Computed values

Q: What does PBEsol give for B2 RuSi?
A: The formation energy is -0.7 eV/atom.
Experiment gives RuSi (phase not stated) a formation enthalpy of -67 kJ/mol (298 K).